We ran vdW-DF-cx on Mg3CdHgSeTe4 (Cm) and found that its energy of mixing from Cd4HgSeTe4 and Mg4HgSeTe4 in the Imm2 structure is -4.410 meV/atom.